[r2SCAN+U] orthorhombic FeGeLi2O4 (space group I2_12_12_1, no. 24): density = 3.70 g/cm³, energy above competing phases = 25 meV/atom
[DFT (PBE)] tetragonal HfLiPd2Sb2 (space group I-42d, no. 122): density = 8.42 g/cm³, cohesive energy = 4.15 eV/atom, states at Fermi level = 0.49 per eV per atom
[r2SCAN+D4] SiCH6Br2 (space group P-1): density = 2.24 g/cm³
[DFT (PBE)] Pt3In7 (space group Im-3m): density = 10.40 g/cm³, energy above competing phases = 2 meV/atom, cohesive energy = 3.70 eV/atom, states at Fermi level = 0.22 per eV per atom
[r2SCAN+rVV10] tetragonal Al2PS6Tl (space group I4/mcm, no. 140): density = 2.98 g/cm³, energy above competing phases = 63 meV/atom, cohesive energy = 3.96 eV/atom
[r2SCAN meta-GGA] rhombohedral silver tantalate (space group R-3c, no. 167): density = 9.23 g/cm³, energy above competing phases = -1 meV/atom, cohesive energy = 6.10 eV/atom; vs experiment: AgTaO3 (perovskite type): density 9.244 g/cm³ (X-ray cell volume)
[r2SCAN+rVV10] orthorhombic Ca2O4Th (space group Cmcm, no. 63): density = 6.16 g/cm³, energy above competing phases = 162 meV/atom, cohesive energy = 6.70 eV/atom
[r2SCAN+U] orthorhombic Ba3FeO5 (space group Pnma, no. 62): density = 5.62 g/cm³, energy above competing phases = 42 meV/atom